r²SCAN+SOC predicts that neutral aluminum on the silicon site in Al4PtSi in R-3m (24-atom supercell, referenced to the pure elements) has a formation enthalpy of 0.3 eV.

r2SCAN gives the (110) GaZn2Sc3 surface in P4/mmm (9.3-Å-thick slab) a surface energy of 1.4 J m-2.

LDA gives the (100) surface of LiRuO3 in Pnma (10.3 Å film) (remark: doubtful: it includes the strain energy of another functional's geometry) a surface energy of 1.6 J m-2.

mBEEF predicts that the (100) surface of Sc2Au6In in C2/m (8.7 Å film) has a vacuum work function of 4.1 eV.

N12 predicts that Pb2BaS3 in P-3m1 has an average high-frequency dielectric constant of 8.440 and a polarization-averaged long-wavelength refractive index of 2.905.

r2SCAN gives a neutral phosphorus vacancy defect in Co2LaSiP in I4mm (simulation box of 25 atoms) an average displacement of first-nearest-neighbor atoms away from the defect site of 0.225 angstrom and a largest atomic shift in the host crystal of 0.225 angstrom.

vdW-DF2 gives a sheet of NiRe2O8 in P-3m1 (2 layers) an E_vac − E_VBM of 7.8 eV.

vdW-DF-cx predicts that the (10-11) surface of Ta2N in P-31m (6.7 Å film) has a density of electronic states g(E) within roughly 0.2 eV on either side of the Fermi level of 0.698 states/eV per atom.

r²SCAN+D3(BJ)+SOC predicts that Mg6Ga5Al in Immm has a density of electronic states g(E) within roughly 0.4 eV on either side of the Fermi level of 0.320 states/eV per atom.

HSE06 gives a neutral native phosphorus interstitial in GaIn5P4Sb2 in C222 (simulation box of 24 atoms) a theoretical largest gap near EF of 0.693 eV and a theoretical E_gap (HOMO-LUMO) of 0.000 eV.

PBEsol gives silver on the platinum site (site 1 of 5) in Zn3Pt12Nb in P4/mmm (sublattice concentration 1/24) an energy of substitution of 1.3 eV.

MACE-MPA-0 (machine-learned potential) predicts that Ge3C in R-3m has a lowest q = 0 optical phonon frequency ν_opt (minus sign if imaginary) of 28.81 cm^-1.

HSE06 gives the (001) UNa4O5 surface in I4/m (6.9-Å-thick slab) a theoretical VBM–CBM gap of 3.7 eV.

HSE06 gives a (110)-cut slab of RhMnTiGe (t ≈ 13 Å, outermost Ge atoms replaced with Pb) a highest spin moment of any atom of 4.117 μ_B.

vdW-DF3-opt2 gives CoFe5Mn2 in R3m a density of electronic states g(E) within roughly 0.4 eV on either side of the Fermi level of 1.584 states/eV per atom.

r2SCAN gives the (100) CoIr8 surface in I4/mmm (8.0-Å-thick slab) a density of electronic states g(E) within roughly 0.2 eV on either side of the Fermi level of 1.105 states/eV per atom, a spin polarization ratio near the Fermi energy of -3.15 % and a highest spin moment of any atom of 1.969 μ_B.

r²SCAN+SOC predicts that the (10-11) surface of La2PtAl6Si4 in R-3m (10.8 Å film) has a vacuum work function of 3.6 eV.

HSE06 predicts that Sb substituting for Te in Sc2GeTe in R3m (1 in 7) has a density of electronic states g(E) within roughly 0.4 eV on either side of the Fermi level of 0.194 states/eV per atom.

r2SCAN predicts that Ga4Mg7 in P-6m2 has a lattice parameter a of 8.860 angstrom and a unit cell dimension c of 3.238 angstrom.

HSE06 predicts that a neutral indium vacancy defect (site 1 of 3) in In8AuY2 in P4/mmm (33-atom supercell, referenced to the pure elements) (remark: doubtful: it includes the strain energy of another functional's geometry) has a formation enthalpy of 0.9 eV.

MS0 gives a (100)-cut slab of ScLa2Ge2 (~8 Å thick, indexed on the ordered crystal's axes) a theoretical VBM–CBM gap of 0.0 eV.

r²SCAN+rVV10 gives Ba substituting for Ca in CaNi3Al2 in P6/mmm (1 in 6) a density of electronic states g(E) within roughly 0.4 eV on either side of the Fermi level of 0.424 states/eV per atom.

PBEsol gives AlGa2Pd4Ca in R-3m a mean atomic volume of 16 A^3/atom.

PBEsol gives a (110)-cut slab of MoV2Ti (approximately 9 Å thick) a vacuum work function of 4.6 eV.

SevenNet-0 (machine-learned potential) gives KICl2 in P63/mmc (remark: doubtful: it relaxed to a cell whose proportions differ from the given one's by over 8%) an E_f of -1.2 eV per atom.

HSE06 gives Y2MgBaO5 in Immm a theoretical VBM–CBM gap of 4.5 eV.

PET-OMat-S (machine-learned potential) gives Pd2Pt5Ni3Ru2 in Imm2 a speed of sound (shear waves, polycrystal) of 2.408 km s⁻¹ and a θD from the mean sound velocity of 332.1 K.

PBEsol gives WTi2CaO8 in C2/m a hole eff. mass (directional harmonic avg.) of 2.084 mₑ, a VRH shear modulus G of 55.62 GPa, a polycrystalline Young's modulus (Hill) of 136.4 GPa, a polycrystalline Poisson's ratio ν (Hill average) of 0.226 and a speed of sound (longitudinal, polycrystalline) of 5.506 km s⁻¹.

rev-vdW-DF2 predicts that bismuth on the selenium site (site 6 of 7) in ordered Sn0.75Ge0.25S0.25Se1.75 in P3m1 (sublattice concentration 1/21) (remark: doubtful) has an energy of substitution of 0.8 eV.

HSE06 predicts that the (010) face of Pu (plutonium) in Fddd (4.1-Å-thick slab) has a density of electronic states g(E) within roughly 0.2 eV on either side of the Fermi level of 1.207 states/eV per atom.

HISS gives TlBaSb in P63mc a theoretical Eg (direct) of 1.518 eV.

PBEsol predicts that Ni8Y3Mg in Cm (remark: doubtful: it relaxed to a cell whose proportions differ from the given one's by over 8%) has a density of electronic states g(E) within roughly 0.4 eV on either side of the Fermi level of 0.795 states/eV per atom.